First-principles data

We ran r2SCAN+rVV10 on ZnPbSe$_2$ (space group P6$_3$mc) and found that its electron effective mass is 0.27 m_e.
When cubic AlLaO$_3$ is calculated with PBE, the electron effective mass is 0.56 m_e.
We ran PBE+D3(BJ) on AuCu2I3 (space group P3m1) (-2.4% uniaxial strain along [11-20]) (remark: doubtful: the differences between the cells may be largely numerical noise or rounding) and found that its electron effective mass is 0.11 m_e.
We ran PBEsol on BiSbSTe$_2$ (space group Cm) (remark: doubtful: the gap is so narrow that the bands may be inverted) and found that its electron effective mass is 0.16 m_e.
We ran SCAN on ScBi2AlO6 (space group R3) (+2% biaxial strain in the (0001) plane) and found that its electron effective mass is 0.54 m_e.
When TiSiO4 (space group P-3m1) (on the lattice of HfSiO4) is calculated with PBE+U, the electron effective mass is 1.52 m_e.
When ordered Sn$_{0.75}$Si$_{0.25}$C (space group P$\bar{4}$3m) (biaxially strained by +0.8% in the (001) plane) is calculated with LDA, the electron effective mass is 0.46 m_e.
When GaB$_2$N$_3$ (space group Cmcm) is calculated with r2SCAN+rVV10, the electron effective mass is 0.52 m_e.
When SbSBr (space group Pnma) is calculated with LDA, the electron effective mass is 0.32 m_e.
We ran PBE on CdBe4Se5 (space group I-4m2) and found that its electron effective mass is 0.25 m_e.
We ran GLLB-SC on ordered Sr$_{0.5}$Ca$_{0.5}$Te (space group P4/mmm) (remark: doubtful) and found that its electron effective mass is 0.37 m_e.
When TaScO$_4$ (space group Pc) (P = 3 GPa) is calculated with PBEsol, the electron effective mass is 1.24 m_e.
We ran PBE+D3(BJ) on ordered W$_{0.25}$Mo$_{0.75}$S$_{0.75}$Se$_{1.25}$ (space group P3m1) (biaxially strained by -1.2% in the (0001) plane) (remark: doubtful: the gap is so narrow that the bands may be inverted) and found that its electron effective mass is 0.63 m_e.
We ran PBEsol on LuYGa2O6 (space group Imm2) (at the lattice parameters of LuYAl2O6) and found that its electron effective mass is 0.82 m_e.
When CdMg3STe3 (space group Pmm2) is calculated with PBEsol, the electron effective mass is 0.16 m_e.
When ordered Ba$_{0.5}$Sr$_{0.5}$HfO$_3$ (space group P4/mmm) is calculated with r²SCAN, the electron effective mass is 0.48 m_e.